Calculated properties

r2SCAN gives PuGa2 [P6/mmm, #191] (+0.75% (11-20) biaxial strain) a net magnetization of 1.89 μ_B/atom. HSE06 predicts that MgLi8 [I4/mmm, #139] has an E_form of -0.02 eV/atom.